First-principles data

compound  symmetry  system  method  remark  formation energy E_f [eV]
ordered Si0.5Ge0.5  No. 8  neutral Si-site vacancy (site 5 of 5), in the germanium-rich limit, using a cell of 30 atoms  PET-OMat-S (machine-learned potential)  -  3.1
SnCd2S3  No. 164  neutral Ar interstitial, 24-atom supercell, elemental reference states  TPSS  doubtful: it includes the strain energy of another functional's geometry  4.1
ordered In0.5Ga0.5As  No. 156  neutral antisite As on the In sublattice, 36-atom supercell, elemental reference states  PBE+D3  doubtful: it includes the strain energy of another functional's geometry  1.3
ScLiS2  No. 156  neutral S-site vacancy (site 1 of 6), 36-atom supercell, elemental reference states  SevenNet-l3i5+D3(BJ) (machine-learned potential)  -  2.2
Ni2Pt2GeSi3  No. 6  neutral Si-site vacancy (next to 4 Ni and 1 Pt), 32-atom supercell, elemental reference states  DFT-PBEsol  -  1.6
ordered In0.75Al0.25P  No. 115  neutral O interstitial, 32-atom supercell, elemental reference states  DFT-r2SCAN  doubtful: it includes the strain energy of another functional's geometry  -2.2
moissanite-6H (silicon carbide)  -  neutral C-site vacancy (site 2 of 3), in the carbon-rich limit, using a cell of 48 atoms  DFT-r2SCAN  doubtful: it includes the strain energy of another functional's geometry  4.8
PbO  -  neutral Pb vacancy in a sheet, 36-atom cell, O-rich  SevenNet-l3i5 (machine-learned potential)  -  1.0